{"formula": "beta-PbO", "sg": "Pbcm", "case": "Ta substitutional on Pb (Ta_{Pb}), 1 in 16", "xc": "r2SCAN+rVV10", "ΔE_sub [eV]": -0.46}
{"formula": "PtNi2Cu3Al6", "sg": "P4mm", "case": "Ag substituting for Ni (site 1 of 2), 1 in 8", "xc": "DFT-PBEsol", "ΔE_sub [eV]": 1.55}
{"formula": "orthorhombic MgSeO4", "sg": "Pnma", "case": "Zn substitutional on Mg (Zn_{Mg}), 1 in 8", "xc": "r2SCAN+D3(BJ)-ATM", "ΔE_sub [eV]": 3.23}
{"formula": "rhombohedral MgHgZn2Te4", "sg": "R3m", "case": "Al substitutional on Zn (Al_{Zn}) (site 2 of 2), 1 in 8", "xc": "DFT-HSE06", "remark": "doubtful: it includes the strain energy of another functional's geometry", "ΔE_sub [eV]": 1.33}
{"formula": "hexagonal AlB2", "sg": "P6/mmm", "case": "As substitutional on Al (As_{Al}), 1 in 18", "xc": "DFT (LDA)", "remark": "doubtful: it includes the strain energy of another functional's geometry", "ΔE_sub [eV]": 3.21}
{"formula": "Ba2GaBi5", "sg": "I4mm", "case": "In substituting for Ga, 1 in 4", "xc": "DFT-PBEsol", "ΔE_sub [eV]": -0.26}
{"formula": "CsCl-type VRu", "case": "Lu substitutional on vanadium (Lu_{V}), 1 in 16", "xc": "DFT-PBEsol", "ΔE_sub [eV]": 0.09}
{"formula": "MgZr4N5", "sg": "I4/m", "case": "H substituting for N (next to 2 Mg and 4 Zr), 1 in 15", "xc": "SevenNet-0 (machine-learned potential)", "ΔE_sub [eV]": 2.58}
{"formula": "trigonal Mg2ZnSb2", "sg": "P3m1", "case": "Cd substitutional on Zn (Cd_{Zn}), 1 in 9", "xc": "DFT (LDA)", "remark": "doubtful: it includes the strain energy of another functional's geometry", "ΔE_sub [eV]": -0.14}
{"formula": "monoclinic HfZrSn2S8", "sg": "C2/m", "case": "Se substitutional on S (Se_{S}) (next to 1 Hf, 1 Sn and 1 Zr), 1 in 16", "xc": "DFT (LDA)", "remark": "doubtful: it includes the strain energy of another functional's geometry", "ΔE_sub [eV]": 0.44}
{"formula": "cubic MgO2", "sg": "Pa-3", "case": "Ti substitutional on Mg (Ti_{Mg}), 1 in 16", "xc": "DFT-HSE06", "ΔE_sub [eV]": 0.65}
{"formula": "Rh2O3(II)-type Fe2O3", "case": "Ni substitutional on Fe (Ni_{Fe}), 1 in 16", "xc": "DFT-PBEsol", "remark": "doubtful", "ΔE_sub [eV]": 0.74}
{"formula": "orthorhombic Al6P5As", "sg": "C222", "case": "Zn substitutional on Al (Zn_{Al}) (next to 1 As and 3 P), 1 in 24", "xc": "DFT-r2SCAN", "ΔE_sub [eV]": 1.75}
{"formula": "trigonal In5AlP2As4", "sg": "P3m1", "case": "C substitutional on P (C_{P}) (next to 3 Al and 1 In), 1 in 8", "xc": "DFT-PBEsol", "ΔE_sub [eV]": 3.31}
{"formula": "NiAs-type TiSe", "case": "Ge substitutional on Ti (Ge_{Ti}), 1 in 18", "xc": "DFT-HSE06", "ΔE_sub [eV]": 3.75}
{"formula": "Ca2Pt2In3Sn", "sg": "Cm", "case": "Na substituting for Ca (next to 8 In, 3 Pt and 2 Sn), 1 in 8", "xc": "DFT-PBEsol", "ΔE_sub [eV]": 1.28}
{"formula": "Sr3Ga3Ge2NbO14", "sg": "P321", "case": "Al substituting for Ga, 1 in 6", "xc": "DFT-r2SCAN", "ΔE_sub [eV]": -2.97}
{"formula": "In6P3AsSb2", "sg": "Pm", "case": "Si substituting for P (site 2 of 3), 1 in 6", "xc": "DFT-r2SCAN", "ΔE_sub [eV]": 1.44}
{"formula": "rhombohedral CoPdGe2Si2", "sg": "R3m", "case": "In substitutional on Si (In_{Si}) (4-fold site), 1 in 8", "xc": "DFT-PBEsol", "ΔE_sub [eV]": 0.46}
{"formula": "rhombohedral GeAs2Te4", "sg": "R-3m", "case": "P substitutional on Ge (P_{Ge}), 1 in 4", "xc": "DFT-HSE06", "remark": "doubtful: it includes the strain energy of another functional's geometry", "ΔE_sub [eV]": 1.13}
{"formula": "Y2Ir2O7", "sg": "Fd-3m", "case": "Sb substituting for Ir, 1 in 8", "xc": "DFT-HSE06", "ΔE_sub [eV]": -3.44}
{"formula": "hexagonal Zr5Ge4", "sg": "P63/mcm", "case": "Ti substitutional on Zr (Ti_{Zr}) (7-fold site), 1 in 20", "xc": "DFT-PBEsol", "ΔE_sub [eV]": 0.56}
{"formula": "monoclinic Mg2Cd4SSe5", "sg": "Pm", "case": "Sb substitutional on Se (Sb_{Se}) (site 1 of 5), 1 in 10", "xc": "DFT-r2SCAN", "ΔE_sub [eV]": 3.03}
{"formula": "PdNi4AlP", "sg": "P4/mmm", "case": "Ge substituting for Al, 1 in 4", "xc": "DFT-PBEsol", "ΔE_sub [eV]": 1.05}